{"formula": "monoclinic Ga2O3", "case": "Fe substituting for Ga neighboring In substituting for Ga, charge +1, spin 2, on the Ga site with 6 O at a mean 2.00 Å and the Ga site with 6 O at a mean 2.00 Å, about C1 symmetry, nucleus: Fe with 6 O at 1.82 to 2.10 Å, part of the defect and with the most spin", "xc": "DD-PBE0 on HSE06 geometries", "remark": "transition-metal guests' couplings missed their lab check; the ground state is unsure; the orbital term is left out, and may be large", "isotropic ⁵⁷Fe hyperfine coupling a [MHz]": -17.3, "axial ⁵⁷Fe hyperfine coupling b (A∥ = a + 2b) [MHz]": 3.12}